CuMg$_{31}$Ti$_7$NbN$_{32}$ [P1, triclinic]; DFT (r2SCAN); E$_b$ (lowest exciton, electronic + ionic screening): 0.0561 eV; phonon-screened radius of the lowest exciton: 9.6 Å; ionic-screening reduction in E$_b$ relative to its value with electronic screening only (lowest exciton, direct or indirect): 74 %; energy below which phonons contribute 90% of the ionic screening: 100 meV